Calculated properties

## CdSnO3 [No. 12]
MACE-MPA-0 (machine-learned potential) results
atomic volume: 14.5 A^3/atom